Calculated properties

[r²SCAN] InAl2As3 [P3m1], (11-20) facet, 4.1 Å slab: computed band gap Eg = 2.19 eV
[RPBE] Sn2GeSiO8 [Cmm2]: computed band gap Eg = 0.52 eV
[r2SCAN+D3(BJ)] In3P2Sb [Imm2]: computed band gap Eg = 0.43 eV
[HSE06@PBE] zinc-blende tin carbide: computed band gap Eg = 1.54 eV